DFT results

According to r2SCAN+rVV10, a surface N atom (bonded to 5 Ti, and to Si of the adsorbate; 0.2 Å above the adsorbate-free surface's top heavy atom) beside intact adsorbed SiH(NMe2)3 on bare, unpassivated (100) TiN (surface coverage 0.86 nm⁻²) has a length of the shortest nitrogen–titanium bond of 2.18 Å, a largest bonded N–Ti distance of 2.33 Å and an interatomic distance of the N-Si bond (substrate to adsorbate) of 1.81 Å.